Crystal	Theory	Remark	Result
film of ZnP2 (001) on ZnO (10-10)	r²SCAN+rVV10	-	work of separation 1.37 J m-2; minimum interfacial distance 1.99 Å; interface dipole potential step ΔV 0.0417 eV
R-3c Ni3C(10-14) on P63/mmc Nb2AlC(0001)	r²SCAN+rVV10	-	work of separation 5.12 J m-2; minimum interfacial distance 2.23 Å; contact potential -0.0502 eV
film of Pt (111) on Al4CO4 (110)	r²SCAN+rVV10	this method failed a lab check: work of separation	work of separation 1.07 J m-2
film of Rb2PtC2 (10-10) on Bi2SiO5 (110), fit 2	r²SCAN+rVV10	-	work of separation 0.665 J m-2; minimum interfacial distance 2.66 Å; interface dipole potential step ΔV -1.93 eV
film of LaRh (111) on Si2CN4 (100)	r²SCAN+rVV10	this method failed a lab check: work of separation	work of separation 2.24 J m-2
film of Ir (001) on ZrO2 (210) (polar orthorhombic hafnia type)	r²SCAN+rVV10	this method failed a lab check: a work of adhesion's change between two substrates	work of separation 1.81 J m-2; adhesion work (no more than twice the surface energy of the metal) 1.81 J m-2; wetting angle 119 deg
film of CaTiO3 (010) on ZnSnP2 (100)	r²SCAN+rVV10	-	work of separation 0.608 J m-2; minimum interfacial distance 1.59 Å; interface dipole potential step ΔV -0.617 eV
I41/amd Sn(101) on Fm-3m HfB12(110)	r²SCAN+rVV10	-	work of separation 2.02 J m-2; minimum interfacial distance 2.32 Å; contact potential -0.0231 eV
BL PbSb2Te4	r²SCAN+rVV10	this method failed a lab check: work of separation	work of separation 0.319 J m-2
film of RuGa2 (111) on Si2CN4 (100)	r²SCAN+rVV10	-	work of separation 1.45 J m-2; minimum interfacial distance 1.84 Å; interface dipole potential step ΔV -1.11 eV
film of Sn (110) on PtAl (110), fit 2	r²SCAN+rVV10	-	work of separation 2.28 J m-2; minimum interfacial distance 2.64 Å; contact potential -0.287 eV
Pm-3m FeCo(110) on Pm-3m Ni3Si(110)	r²SCAN+rVV10	-	work of separation 4.47 J m-2; minimum interfacial distance 2.29 Å; contact potential 0.582 eV